Simulation summary

- carbon [Fd-3m], interstitial silicon atom, charge -1, 1 unpaired electron: PBEsol (partly with r2SCAN force constants) + T-matrix (remark: not checked against measurements; leaves out scattering by the defect's spin or reorientation; from a small supercell, whose images affect the defect strongly) lowest resonant phonon-scattering frequency (sharp or broad, from the scattering phase shifts) 6.5 THz
- Cu replacing Al at the coincidence-site interface joining the (111) face of Al3Sc to the Si-terminated (111) face of 3C-SiC, one solute atom per 1.16 nm², matched at 4:13 surface cells, rotated by 13.9°, SiC strained by 4.1% and 4.1%: DFT-r2SCAN (remark: not checked against measurements; an idealized interface, with no sites tried inside the SiC) segregation energy from a substitutional site in bulk Al3Sc (negative if bound) (most stable site) -0.02 eV
- ZrC [Fm-3m], Li migration by the vacancy mechanism, on Zr's site, paired with a vacancy of Zr: DFT-r2SCAN Bader charge of Li (in the lowest state) 0.87 e, magnetic moment of Li (in the lowest state) 0 μB, relaxation volume (in the lowest state) -3.4 Å³, shortest Li-C distance (in the lowest state) 2.24 Å
- amorphous In-Ga-Zn oxide (In:Ga:Zn = 2:1:3), O atom (bonded to 2 In, 1 Ga and 1 Zn; to 2 In, 1 Ga and 2 Zn without the defect; 2.90 Å from the defect) at an O vacancy (charge 0; the missing O was bonded to 3 In and 1 Zn; nearest metals Zn at 1.9 Å, In at 1.9 Å, In at 2.1 Å, In at 2.3 Å and Ga at 3.3 Å): DFT-r2SCAN (remark: such values missed their lab check; a learned potential made the glass) quadrupole coupling C_Q of ¹⁷O -2.23 MHz, field-gradient asymmetry η 0.44
- an extra Sr atom in porous organosilicate glass (SiCOH) with two methyl groups to three Si, charge 0, mean over cells' lowest sites: DFT-r2SCAN (remark: the glass is a bond-switching model) Bader charge of Sr 1.67 e, net spin moment 0.0 μB
- a single In adatom on W(211): transition-state theory on RPBE with PBEsol's prefactor (remark: the same calculation in r2SCAN+rVV10 missed its lab check on barriers) rate per path of hopping in the second easiest direction (25 °C) 0.00092 s⁻¹, rate per path of hopping in the second easiest direction (100 °C) 1.3 s⁻¹, rate per path of hopping in the second easiest direction (250 °C) 5000 s⁻¹, rate per path of hopping in the second easiest direction (400 °C) 490000 s⁻¹
- reconstructed clean monoclinic HfO2(001) after replacing O with S at a density of 0.9 per nm², recoil ejection of Hf from the surface, kick along the outward normal to the Hf atom, which has 5 Hf-O and 1 Hf-S bonds to the surface and lies 0.88 Å below the highest atom, 1.06 nm² cell at 0 K, one trajectory after a recoil of 15.38 eV: r2SCAN molecular dynamics (remark: may be off, as the trajectory didn't conserve energy well) gain in potential energy (at 131.11 fs) 11.28 eV, gain in potential energy (at 172.74 fs) 11.77 eV, gain in potential energy (at 219.7 fs) 11.86 eV, gain in potential energy (at 269.36 fs) 12.30 eV
- A-lanthana, oxygen self-interstitial paired with hafnium incorporated on the lanthanum sublattice, charge 0, spin 1/2, about Cs symmetry, nucleus: Hf with 5 O at 2.00 to 2.11 Å, part of the defect, 3.32 Å from the atom with the most spin: DD-PBE0 on HSE06 geometries (remark: this charge is never the stable one; the isotropic part lacks core polarization) isotropic ¹⁷⁷Hf hyperfine coupling a -8.39 MHz, axial ¹⁷⁷Hf hyperfine coupling b (A∥ = a + 2b) 1.87 MHz
- Mg in place of Si at the (113) twin boundary in C54-phase TiSi2, 1.4 solute atoms per nm², with a the shortest axis and c the longest: RPBE (remark: not checked against measurements) segregation energy from the same sort of site in bulk TiSi2 (negative if bound) (most stable site) -1.50 eV
- amorphous InGaZnO4 with 6.9 OH per nm², band of the bend of OH bonded to Ga (the lower in wavenumber of 2 such; one mode per cell) at the reacting site before the step O-H* + HfCl4 → O-HfCl3* + HCl, 1.2 nm² cell: r2SCAN+rVV10 (remark: not checked against measurements; one small patch, and a learned potential made the glass) infrared intensity (per cell, field normal to the surface) 25 km/mol
- product complex of the gas-phase ligand exchange Ti(N(CH3)2)2Cl2 + SiH2Cl2 → Ti(N(CH3)2)Cl3 + SiH2ClN(CH3)2, singlet: ωB97X-D3(BJ) Ti-N distance (bond that the reaction breaks) 2.45 Å, Ti-N Mayer bond order (bond that the reaction breaks) 0.27, Si-Cl distance (bond that the reaction breaks) 3.65 Å, Si-Cl Mayer bond order (bond that the reaction breaks) 0.00, Ti-Cl distance (bond that the reaction forms) 2.23 Å, Ti-Cl Mayer bond order (bond that the reaction forms) 1.04
- SiC [P63mc], Sc on Si's site at the Si core of the basal 90° Shockley partial, 4H polytype, Burgers vector 1/3⟨1-100⟩, line along ⟨11-20⟩, glide plane (0001), core structure: glide set, with the double-period reconstruction, one defect per 12.3 Å of line: HSE06 on r2SCAN geometries (remark: not checked against measurements) most stable charge state (at the core, Fermi level at mid-gap) -1 e, most stable charge state (in the bulk, Fermi level at mid-gap) -1 e, transition level above the bulk valence band (+1/0, at the core) 1.46 eV, transition level above the bulk valence band (0/-1, at the core) 1.48 eV, transition level above the bulk valence band (0/-1, in the bulk) 0.38 eV